Computed values

Q: What does LDA give for NbTaLiNaO6 (space group R3) ((2+2) SL) (remark: doubtful)?
A: The electron effective mass m* is 1.12 m_0.

Q: What does optB88-vdW give for WSeS (space group P-3m1) ((2+2) SL)?
A: The electron effective mass m* is 0.58 m_0.

Task: estimate the PBE+rVV10L result for rock-salt CaTe (space group Fm-3m).
Answer: electron effective mass m* 0.35 m_0

Task: estimate the PBE result for Zn4S2TeSe (space group P-4m2) ((1+1) SL).
Answer: electron effective mass m* 0.12 m_0

Task: estimate the LDA result for InGaAl2P4 (indium gallium aluminum phosphide) (space group Pm) ((2+2) SL).
Answer: electron effective mass m* 0.37 m_0

Q: What does LDA give for SnPtSe2S2 (space group Cm) (1 + 1 superlattice) (remark: doubtful: the gap is so narrow that the bands may be inverted)?
A: The electron effective mass m* is 0.35 m_0.

Q: What does r²SCAN give for ScInN2 (scandium indium nitride) (space group P3m1) ((4+4) SL)?
A: The electron effective mass m* is 0.22 m_0.

Q: What does LDA give for SnGe3S2Se2 (space group Pm)?
A: The electron effective mass m* is 0.18 m_0.

Q: What does r²SCAN give for InGaSeS (space group Pm) (1 + 1 superlattice)?
A: The electron effective mass m* is 0.33 m_0.

Task: estimate the PBEsol result for BiScO3 (bismuth scandium oxide) (space group R3m).
Answer: electron effective mass m* 0.49 m_0

Q: What does MS2 give for Sn2Cs2IBr4Cl (space group P4/mmm) ((2+2) SL)?
A: The electron effective mass m* is 0.14 m_0.

Task: estimate the PBE result for HfGeSi2O8 (space group Imm2) ((1+1) SL).
Answer: electron effective mass m* 0.38 m_0

Task: estimate the PW91 result for wurtzite AlAs (remark: doubtful).
Answer: electron effective mass m* 0.30 m_0
As measured, AlAs (F-43m) has an electron mass of 0.71 m_e (low temperature).

Q: What does PBE give for Ta2Cs2Se3S3 (space group P3m1) ((1+1) SL)?
A: The electron effective mass m* is 1.94 m_0.

Task: estimate the PBE result for KNbO3 (space group P4mm) (remark: doubtful).
Answer: electron effective mass m* 0.42 m_0

Task: estimate the rVV10 result for Ga2In2SSe3 (space group P3m1).
Answer: electron effective mass m* 0.08 m_0

Q: What does PBEsol give for Hf2SiGeO8 (space group I-4)?
A: The electron effective mass m* is 1.20 m_0.

Task: estimate the PBE result for H2Cd2O2BrCl (space group P3m1) ((3+3) SL).
Answer: electron effective mass m* 0.29 m_0

Task: estimate the PBE result for ZnMgSi2S6 (space group P1) ((1+1) SL).
Answer: electron effective mass m* 0.67 m_0

Q: What does PBEsol give for In2AlGaO6 (indium aluminum gallium oxide) (space group P-3m1) ((2+2) SL)?
A: The electron effective mass m* is 0.26 m_0.

Task: estimate the WC result for Cd4S2TeSe (space group P-4m2) (1 + 1 superlattice).
Answer: electron effective mass m* 0.06 m_0

Task: estimate the LDA (VWN) result for Al2AsP (space group R3m) ((1+1) SL).
Answer: electron effective mass m* 0.32 m_0

Q: What does GFN1-xTB (tight binding) give for WS2 (tungsten sulfide) (space group P63/mmc) (remark: doubtful)?
A: The electron effective mass m* is 0.87 m_0.

Q: What does LDA give for ScInGa2O6 (scandium indium gallium oxide) (space group P-6m2) ((2+2) SL)?
A: The electron effective mass m* is 0.37 m_0.

Q: What does PBE+D3 give for GaAlPAs (space group Pmm2) ((1+1) SL)?
A: The electron effective mass m* is 0.31 m_0.

Q: What does PW91 give for Zn2GeSe2S2 (space group Fmm2) ((1+1) SL) (remark: doubtful)?
A: The electron effective mass m* is 0.46 m_0.

Task: estimate the r²SCAN result for Ag2TaNbO6 (silver tantalum niobium oxide) (space group R32) ((2+2) SL).
Answer: electron effective mass m* 0.48 m_0

Q: What does PBE give for In2IBr (space group Amm2) ((1+1) SL)?
A: The electron effective mass m* is 0.23 m_0.

Q: What does PBEsol give for MgInSiN3 (space group Cc)?
A: The electron effective mass m* is 0.28 m_0.

Q: What does PBEsol give for Lu2CsCAs (space group P4mm)?
A: The electron effective mass m* is 1.90 m_0.

Q: What does PBE give for Cd2ZnSeSTe (space group Pmm2) (1 + 1 superlattice)?
A: The electron effective mass m* is 0.07 m_0.

Q: What does r2SCAN+D3(BJ) give for HfSnCl8 (hafnium tin chloride) (space group P-1) ((2+2) SL)?
A: The electron effective mass m* is 1.97 m_0.